O at an interstitial site in amorphous In-Zn oxide (In:Zn = 5:1 at. ratio), at a site where it rests at charge 0 as a peroxide ion, with O bonded to In at 2.24 Å, In at 2.26 Å, In at 2.48 Å, and O bonded to Zn at 1.99 Å, In at 2.16 Å, In at 2.47 Å | HSE06 (relaxed in HSE06) (remark: a learned potential made the glass; not checked against measurements, and a related check on crystals missed; one site in one model; a lower form of another sort isn't counted) | (0/-) charge transition level below the CBM 0.20 eV | (-/2-) charge transition level below the CBM 1.00 eV | (0/-) charge transition level above the VBM 1.75 eV | (-/2-) charge transition level above the VBM 0.94 eV
interstitial H in amorphous In-Zn oxide (In:Zn = 1:3), mean over sites | HSE06 (relaxed in HSE06) (remark: a learned potential made the glass; not checked against measurements; the RPA puts such levels lower in energy; some of its traps are shallow in r2SCAN, and may ionise in a larger cell) | (+/-) charge transition level below the CBM -0.95 eV | trap depth below EC of the (+1/-1) level, after any downhill migration hop in each charge state -0.93 eV | depth of the (+1/-1) level below the conduction band edge with only the hydride included in charge state -1 -1.07 eV